Computed values

SiH2CH3 on the Ni-terminated (100) surface of δ-Ni2Si (axes b < a < c) bearing 5.7 CO species per nm², supercell area of 1.05 nm² by r²SCAN+rVV10//rev-vdW-DF2 (remark: the same calculation in rev-vdW-DF2 missed its lab check on clean surfaces; the layer rearranges into a higher form than its reference, and a lower one may exist) => ΔEf (vs. CH4(g), SiH4(g), H2(g)) -1.12 eV, ΔΔE_ads vs. clean surface (positive = weaker binding) 0.93 eV
Hf substituting for Zn near the a-HfO2/a-InGaZn4O7 interface, depth 0.2 Å in a-HfO2 from interface 1, CN(O) = 4, EF at the a-InGaZn4O7 VBM, chemical potentials from hcp Hf and hcp Zn by HSE06 (remark: one site in one model; a hybrid's energy for a metal is a doubtful reference; not checked against measurements) => formation energy of the defect with charge q = +2 -10.14 eV
La substituting for Si near the a-La2O3/a-SiO2 interface, 3.0 Å into the amorphous SiO2 from interface 1, at a site bonded to 4 O, Fermi level at the VBM of amorphous La2O3, against double hcp La and Si by HISS (remark: one site in one model; includes a wider rearrangement of the stack; not converged with the cell's size; a hybrid's energy for a metal is a doubtful reference; not checked against measurements) => formation energy of the defect with charge q = -1 1.72 eV
interstitial O near the a-Al2O3/a-In3GaZn2O8 interface, 5.6 Å inward from interface 1 in amorphous Al2O3, bonded to 1 Al + 1 O at q = 0 and to 3 Al at q = -2, Fermi level at a-In3GaZn2O8 VBM, chemical potentials from O2 molecules by HISS (remark: one site in one model; not checked against measurements) => formation energy of the defect with charge q = 0 0.88 eV, formation energy of the defect with charge q = -2 6.04 eV
N vacancy near the interface of Si3N4 on the polar faces of Al0.25Ga0.75N, 5.0 Å into the amorphous Si3N4 from interface 1, the metal face, (0001), of Al0.25Ga0.75N against Si3N4, at a site bonded to 3 Si, Fermi level at the VBM of Al0.25Ga0.75N, against N2 molecules by HISS (remark: one site in one model; includes a wider rearrangement of the stack; its rebonding leaves an atom further out short of a bond; not checked against measurements) => formation energy of the defect with charge q = +3 -6.29 eV
CH2CC adsorbed on Ir(100) by optB88-vdW//rev-vdW-DF2 (remark: the same calculation in rev-vdW-DF2 missed its lab check) => formation energy referenced to gas-phase CH4 and H2 2.60 eV
atomic O adsorbed on Si-terminated TaSi2(10-12) precovered with 11.8 O per nm², 1.53 nm² cell by r²SCAN+rVV10//rev-vdW-DF2 (remark: the same calculation in rev-vdW-DF2 missed its lab check on clean surfaces; the surface itself rearranges; the layer rearranges into a lower form than its reference; the layer has a lower arrangement that the search missed) => formation energy referenced to gas-phase H2O and H2 -2.08 eV, ΔΔE_ads vs. clean surface (positive = weaker binding) -0.57 eV
interstitial H near the Si(001)/HfO2 interface, 0.7 Å into the amorphous HfO2 from interface 1, the upper (001) face of Si against HfO2, bonded to 1 O at charge +1, bonded to 1 Hf + 1 Si at charge -1, Fermi level at the VBM of Si, against H2 molecules by HISS (remark: one site in one model; not checked against measurements) => formation energy of the defect with charge q = -1 1.97 eV
interstitial O near the a-ZrO2/a-Al2O3 interface, depth 2.7 Å in a-ZrO2 from interface 1, q = +2: 1 Al and 1 O neighbours, q = -2: 3 Al neighbours, EF = E_VBM(a-ZrO2), referenced to gas-phase O2 by r2SCAN (remark: one site in one model; the defect moves or rebonds away from this site; not checked against measurements) => formation energy of the defect with charge q = 0 0.83 eV
Al(CH3CH(CH2)CH3)(dmap) adsorbed on Al-terminated Ni2Al3(10-11), dmap: 1-dimethylamino-2-propoxide by optB88-vdW//rev-vdW-DF2 (remark: the same calculation in rev-vdW-DF2 missed its lab check) => formation energy (reference states: Al(s), CH4(g), H2O(g), NH3(g), H2(g)) 3.35 eV
SiHI2 adsorbed on Ru/Si-terminated CsCl-type RuSi(110) precovered with 10.3 Si per nm², 0.97 nm² cell by optB88-vdW//rev-vdW-DF2 (remark: the same calculation in rev-vdW-DF2 missed its lab check on clean surfaces) => ΔEf (vs. HI(g), SiH4(g), H2(g)) -2.58 eV, ΔΔE_ads vs. clean surface (positive = weaker binding) 0.86 eV
V_O near the SiO2/relaxed Si0.25Ge0.75(001) interface, depth 3.1 Å in a-SiO2 from interface 1, 2-fold Si-coordinated site, EF = EV(Si0.25Ge0.75), O2 molecule as reference by HSE06 (remark: one site in one model; not converged with the cell's size; not checked against measurements) => formation energy of the defect with charge q = +2 8.95 eV, formation energy of the defect with charge q = +1 8.25 eV
SiH3SiHSiH3 adsorbate on tetragonal WSi2(112) (Si termination) precovered with N(CH3)2 at 4.0 nm⁻², supercell area of 1.24 nm² by r²SCAN+rVV10//rev-vdW-DF2 (remark: the same calculation in rev-vdW-DF2 missed its lab check on clean surfaces) => formation energy referenced to gas-phase SiH4 and H2 -0.17 eV, ΔΔE_ads vs. clean surface (positive = weaker binding) 0.98 eV
ZrSi2 in Cmcm, neutral Si vacancy by r2SCAN (remark: not checked against measurements) => defect formation energy with the Si chemical potential set to bulk Si 0.79 eV
PF on the mixed aluminum/ruthenium-terminated RuAl (110) surface by optB88-vdW//rev-vdW-DF2 (remark: the same calculation in rev-vdW-DF2 missed its lab check) => ΔEf (vs. HF(g), PH3(g), H2(g)) -2.31 eV
an Al vacancy near the interface of SiO2 on the polar faces of Al0.25Ga0.75N, 3.1 Å into the Al0.25Ga0.75N from interface 1, the metal face, (0001), of Al0.25Ga0.75N against SiO2, at a site bonded to 4 N, Fermi level at the VBM of Al0.25Ga0.75N, against fcc Al by HISS (remark: one site in one model; a broken-symmetry spin state; a hybrid's energy for a metal is a doubtful reference; not checked against measurements) => formation energy of the defect with charge q = +1 7.86 eV